Computed values

[r2SCAN] cubic perovskite potassium metatantalate: maximum eigenvalue of the hole effective-mass tensor = 2.02 m0, splitting between the top two valence bands at the VBM = 0.00 eV, minimum VB1–VB2 splitting over states near the VBM = 0.00 eV, magnitude of the exchange splitting of the valence band edge = 0.00 eV
[Meep, on r2SCAN] La3Rh6Sb5 in Pmmn: extinction ratio of the wire-grid polariser at a wavelength of 365 nm = 22.5 dB, transmittance of the wire-grid polariser at a wavelength of 365 nm = 65 %
[r2SCAN] Zr3B4Se in P-6m2: lowest optical phonon frequency ω_opt(Γ) = 152 cm^-1, maximum phonon frequency ω_max at the Gamma point (no NAC) = 675 cm^-1
[r2SCAN] indium tellurate (In2TeO6) in P4_2/mnm: mass per unit volume = 6.77 g/cm³, signed distance to the hull of all other phases (positive above) = 24 meV atom⁻¹, atomization energy per atom = 4.24 eV per atom